LDA gives polar orthorhombic (Pca21) HfO2 with Al on 6.25% of the cation sites, compensating vacancies on 1.56% of the O sites and uncompensated vacancies on 1.56% of the O sites (stress-free, one quasi-random Hf30Al2O62 cell, lowest unconstrained path found for polarization reversal in 32 formula units) (remark: not checked against measurements; the saddle is unconfirmed; a path that begins at a vacancy wasn't tried) a ferroelectric switching barrier of 61.2 meV per formula unit.

HISS gives an O vacancy near the interface of amorphous SiO2 on amorphous InGaZnO4 (model 2) (0.5 Å into the amorphous InGaZnO4 from interface 1) (remark: one site in one model; a metastable level in HSE06; the glass itself may hold the carrier; includes a wider rearrangement of the stack; the same calculation in HSE06 missed its lab check) a (+1/0) charge transition level above the VBM of amorphous InGaZnO4 of 3.09 eV.

r2SCAN+rVV10 with PBEsol's Born charges and ε∞ gives Hf-doped CaTiO3 perovskite (3 Hf replacing Ti per 8 f.u.) (one quasi-random cell, stress-free, space group P1, pseudocubic axes a ≤ b ≤ c, single domain at 0 K and fixed strain) (remark: this method missed its lab check; the cell is polar, so this may be a frozen ferroelectric's response; r2SCAN+rVV10 overestimates undoped CaTiO3's permittivity) a mean zero-frequency dielectric permittivity ε(0) of 71.0, a static dielectric constant ε0 in the a direction of 76.5, a static dielectric constant along b of 43.7 and a c-axis static dielectric constant of 92.8.

transition-state theory on rev-vdW-DF2//r2SCAN+rVV10 predicts that the reaction O-H* + MoO2Cl2 → O-MoO2Cl* + HCl at a full inhibitor layer of acetic acid (bound by AcOH + OH* → C2H3O2* + H2O; 5.7 per nm²), less one molecule per cell, on wurtzite-structure (B4) CoO(0001) with 5.7 bridging OH per nm², standing in for the native oxide of cobalt (1.40 nm² cell, gas at 10 Pa) (remark: not checked against measurements; a higher saddle may lie on the way; this method nearly closes the oxide's gap; with estimated vibrations) has an Arrhenius activation energy at 400 °C, relative to the adsorbed state of 0.75 eV, a common logarithm of the forward reaction rate coefficient (per second, from the adsorbed state) at 400 °C of 7.6, a lg(k_rev/s⁻¹), T = 400 °C of 10.3 and a log10 of the reaction probability per surface collision at 400 °C of 0.0.

r2SCAN+rVV10 predicts that the reaction Cl* + H* → HCl(g) (recombinative desorption) at neighbouring atoms of two dimers in one row (Si-Cl and Si-H) on otherwise H-terminated Si(001)-2×1 with +1.5% in-plane strain (2.44 nm² cell) (remark: this method missed its lab check on barriers; a lower path may exist) has an activation energy Ea of 2.98 eV, a reverse barrier height with respect to the products in their adsorbed state of 0.05 eV and an overall reaction barrier, maximum energy rise from any state to a subsequent state, including product desorption of 3.13 eV.

HSE06-D3(BJ)//r2SCAN+rVV10 gives the reaction ZnCl2* + CO(g) → ZnCl2(CO)* at a top Zn atom (originally bonded to 3 O) on ZnO(10-10) (wurtzite, P6_3mc, bare surface) (1.34 nm² cell) (remark: not checked against measurements; a state may be metastable) a reaction energy of the ligand's uptake of -0.24 eV.

a collision-limit estimate on PBE0-D3(BJ) predicts that the gas-phase reaction SrEt2 → SrEt + Et (remark: not checked against measurements) has a log₁₀ of the upper-bound high-pressure-limit rate coefficient in s⁻¹ at 200 °C of 1.1, a log₁₀ of the upper-bound high-pressure-limit rate coefficient in s⁻¹ at 300 °C of 4.2 and a log₁₀ of the upper-bound high-pressure-limit rate coefficient in s⁻¹ at 400 °C of 6.4.

r2SCAN gives an ordered alloy with calcium at a site fraction x = 1/8 on the aluminum sublattice of AlN (P63mc, No. 186) (wurtzite structure, neutral Al7CaN8 cell of symmetry Cm, in shear on (10-10) along [-12-10], other stresses relaxed) (remark: the cell distorts with no load, and only one orientation of that was followed) a volume strain εV under 1.4% applied shear strain of 0.0 %, a volume strain εV under 3.5% applied shear strain of 0.0 %, a volume strain εV under 7% applied shear strain of -0.1 %, a volume strain εV under 10.5% applied shear strain of -0.3 %, a volume strain εV under 14% applied shear strain of -0.6 % and a volume strain εV under 17.5% applied shear strain of -1.3 %.

G0W0@r2SCAN + r2SCAN+rVV10 relaxation energies gives a Hf_Zn center in ZnTe (remark: spin-orbit coupling matters here, and is left out; less sure for a partly filled d or f shell; not converged with the cell's size; not checked against measurements) a (+/2+) thermodynamic transition level above the valence band edge of 1.29 eV.

DD-RSH-CAM predicts that a Ni_Sn center in cassiterite (SnO2) has a distance between Ni and its nearest neighbor O in the -2 charge state of 2.10 angstrom and an off-centre displacement of the Ni atom at charge -2 of 0.00 angstrom.

HSE06-D3(BJ)//r2SCAN+rVV10 with a CCSD(T) cluster correction predicts that the etch step (*O)3Si(CF3) + H2O(g) → (*O)3Si(OH) + CHF3(g) (H2O replacing CF3) on SiO2(101) surface in the α-cristobalite phase with a silanol number of 4.9 OH/nm² (single silanols) (1.63 nm² cell) (remark: not checked against measurements) has an adsorption energy E_ads before reaction (negative = exothermic) of -0.54 eV, an energy of the separated products relative to the separated reactants of -1.58 eV, a ΔE (separated reactants → adsorbed products) of -1.84 eV and a desorption energy of the gas-phase product of 0.27 eV.

r2SCAN-D4//ωB97X-D3(BJ) predicts that the product complex of the gas-phase reaction Hf(CH3)2Cp2 + SiCl(OSiH3)3 → Hf(CH3)Cp2Cl + Si(CH3)(OSiH3)3 (singlet; second reactant: a molecular model of a chloride; surface modeled: silica) (remark: not checked against measurements) has a 298 K enthalpy referenced to the isolated reactants of -136.0 kJ mol⁻¹.

transition-state theory on optB88-vdW//r2SCAN+rVV10 predicts that the reaction [CH3O3S]* + Ru(tmm)(CO)3 → [CH3O3S]Ru(tmm)(CO)2* + CO (Ru(tmm)(CO)3 = tricarbonyl(trimethylenemethane)ruthenium) at a full inhibitor layer of methanesulfonic acid (bound by MeSO3H → CH3SO3* + ½ H2; 5.4 per nm²) on bare Cu(111) (1.48 nm² cell, gas at 10 Pa) (remark: not checked against measurements; an unconfirmed saddle; the reference layer relaxed to a lower form; with estimated vibrations) has a log10 of the net turnover frequency in s⁻¹ at 150 °C, neglecting competing reactions of -15.4, a log10 of the net turnover frequency in s⁻¹ at 250 °C, neglecting competing reactions of -12.6 and a log10 of the net turnover frequency in s⁻¹ at 350 °C, neglecting competing reactions of -10.7.

r2SCAN+rVV10 predicts that Si on the Hf sublattice paired with a missing O atom at the 180° ferroelectric domain wall on (010) in polar orthorhombic (Pca2₁) HfO2 (with the tetragonal pattern reversed and the polar layers in register, which is locally Pbca, charge 0, defect at (0, 0, 0) and (0.25, -0.25, -0.25) of the non-polar parent's cell, 3-fold O site, one defect per 53 Å² of wall) (remark: not checked against measurements; the defect partly reverses its neighbours) has a binding energy of the defect to the domain wall, positive for attraction of -0.023 eV and an absolute energy difference between the two domains of 0.029 eV.

LAK on r2SCAN geometries gives an O atom (bonded to 2 In and 2 Zn; 3.09 Å from the defect) at an O vacancy (charge +2; the missing O was bonded to 2 In and 2 Zn; nearest metals Zn at 2.2 Å, In at 2.3 Å, In at 2.4 Å, Zn at 2.5 Å and Zn at 3.4 Å) in amorphous InGaZnO4 (remark: such values missed their lab check; a learned potential made the glass) a ¹⁷O quadrupolar coupling constant C_Q of -2.66 MHz.

ωB97M-V//ωB97X-D3(BJ) gives the CrO2⁻ + OH dissociation channel of gas-phase CrO2(OH)⁻ (remark: not checked against measurements; unsure, as CCSD(T) disagrees; the double hybrid and the other functionals disagree) a dissociation energy at 0 K of 4.14 eV.

ωB97X-D3(BJ) gives gaseous SiF3(OSiH3) (name: trifluoro(siloxy)silane) a Hirshfeld charge at the Si center of 0.66 e, a Hirshfeld atomic charge of each F of -0.18 e and a Hirshfeld charge on the siloxo ligand of -0.12 e.

CCSD(T)//ωB97X-D3(BJ) gives the gas-phase dissociative ionization e⁻ + SnFCl2 → SnFCl⁺ + Cl + 2 e⁻ (remark: not checked against measurements) a 0 K thermochemical threshold energy of 12.14 eV.

rev-vdW-DF2//r2SCAN+rVV10 predicts that the reaction Mo(MeCp)(CO)2(NO) → Mo(MeCp)(CO)(NO)* + CO (Mo(MeCp)(CO)2(NO) = dicarbonyl(methylcyclopentadienyl)(nitrosyl)molybdenum) on OH- and NH-terminated β-Si3N4(0001) (6.0 OH/nm², 6.0 NH/nm²) (1.50 nm² cell) (remark: not checked against measurements; the slab has a lower form) has a ΔE_rxn (separated reactants → adsorbed products) of 0.83 eV, an energy of the separated products relative to the separated reactants of 0.89 eV and a desorption energy of the gaseous by-product of 0.05 eV.

scalar-relativistic r2SCAN predicts that the Cd + Pt system (two neutral atoms in free space) (lowest electronic state found, the interaction energy over the bare nuclei's repulsion) (remark: not checked against measurements) has a screening function φ(0.9 Å) of 0.00774 and a screening function φ(1 Å) of 0.00544.

ωB97M-V//ωB97X-D3(BJ) predicts that the gas-phase dissociative electron attachment e⁻ + TeO2(OH) → TeO2⁻ + OH (remark: not checked against measurements) has a 0 K thermochemical threshold energy of -0.64 eV.

r2SCAN gives a freestanding nanowire (growth direction [100], diameter 1.17 nm) of RuAl (Pm-3m, No. 221) (24 atoms per repeat, as Al12Ru12) (remark: magnetic here, unlike the bulk, perhaps spuriously; functionals differ widely on its moments) a DOS at EF of 0.743 states/(eV atom).

LAK + Boltzmann transport predicts that NiSi(010) (MnP structure type) with a single N atom adsorbed per surface supercell (114 Å² surface cell) (remark: the same calculation in r2SCAN missed its lab check on pure metals) has a drift-momentum loss fraction 1 − p on electron scattering (specular = 0) of 0.738, a one surface's contribution to (ρ − ρ0)d in a thick film, averaged over all current directions of 16.05 μΩ cm nm, a surface-scattering contribution to the resistivity–thickness product per surface, thick-film limit, current along [100] of 12.46 μΩ cm nm, a surface-scattering contribution to the resistivity–thickness product per surface, thick-film limit, current along [001] of 19.64 μΩ cm nm, a diffuse surface scattering cross section per defect of 38.6 Å² and a surface-defect resistivity increase times thickness, referred to the clean surface, per 1 nm⁻² of defects of 8.39 μΩ cm nm.

scalar-relativistic r2SCAN predicts that an isolated pair of neutral Sc and Kr atoms (lowest electronic state found) has an energy gap between the two lowest electronic configurations found at 1.1 Å of 0.01 eV, an energy gap between the two lowest electronic configurations found at 1.2 Å of 0.09 eV, an energy gap between the two lowest electronic configurations found at 1.3 Å of 0.68 eV, an energy gap between the two lowest electronic configurations found at 1.4 Å of 0.51 eV, an energy gap between the two lowest electronic configurations found at 1.5 Å of 0.31 eV and an energy gap between the two lowest electronic configurations found at 1.6 Å of 0.25 eV.